Calculated properties

formula; space group; theory; ΔEf [eV/atom]
Zn2SnSiAs4; I-4; DFT-HSE06; -0.26